Calculated properties

an O vacancy near the interface of amorphous HfO2 on amorphous In3GaZn2O8, 0.1 Å into the amorphous HfO2 from interface 2, at a site bonded to 2 Hf + 1 Zn
functional: HSE06 hybrid DFT
remark: one site in one model; shallow levels aren't counted; a nearby site is lower; a lower state of another sort isn't counted; a lower structure may be missing
equilibrium charge state over the entire bandgap of amorphous In₃GaZn₂O₈: 2 e

an O vacancy near the interface of amorphous Al2O3 on amorphous In3GaZn2O8, 2.3 Å into the amorphous In3GaZn2O8 from interface 1, at a site bonded to 2 Ga + 1 Zn
functional: TASK
remark: one site in one model; shallow levels aren't counted; includes a wider rearrangement of the stack; a lower structure may be missing
equilibrium charge state over the entire bandgap of amorphous In₃GaZn₂O₈: 2 e